Computed values

Q: What does RPBE at r2SCAN's lattice give for the N–Al complex (N_O–Al_Y) in cubic yttrium oxide (charge +2, C1 symmetry, local vibrational mode: the 3rd highest of 5, shared by the defect's Al and N) (remark: its lab check passed, but had no case like this)?
A: The harmonic wavenumber is 670 cm^-1.

Q: What does LC-ωPBE-D3(BJ)/SMD//B3LYP-D4 give for the aqueous Si(OH)₃-OSiH₃ + H₃PO₄ reaction (Si–O cleavage, SiO₂ cluster model) (extra explicit waters: 6, etchant: 1 M, mechanism: associative, path: alternative to the lowest found) (remark: this method missed its lab check)?
A: The Gibbs free energy barrier at 25 °C (largest rise from the reactants or any preceding minimum) is 73.1 kJ/mol.

Q: What does HSE give for substitutional Mo on the Si site (Mo_Si) in sinoite (disilicon dinitride oxide)?
A: The distance between Mo and its nearest neighbor O in the -4 charge state is 1.99 Å and the Mo displacement from the ideal lattice site, charge state -4 is 0.72 Å.

Task: estimate the r²SCAN result for an O atom (bonded to 2 Ga and 1 Zn at 1.83 to 1.94 Å) in amorphous In-Ga-Zn oxide (In:Ga:Zn = 1:4:1) (defect-free, quenched sample 6) (remark: such values missed their lab check; a learned potential made the glass).
Answer: C_Q(¹⁷O) 4.87 MHz and electric field gradient asymmetry parameter 0.30